Computed values

compound, case, theory, remark, classical barrier for electron capture at charge state +1 (configuration-coordinate diagram) [eV], Marcus barrier for electron capture in charge state +1 [eV]
baddeleyite-type hafnia, "nearest-neighbor Nb_Hf–Va_O pair, 4-fold Hf-coordinated O site, mean distance 2.20 Å, total magnetic moment 0 μB for q = +1 and 1 μB for q = 0", HISS, "such barriers missed their lab check, and real ones can be far lower", 0.55, 0.52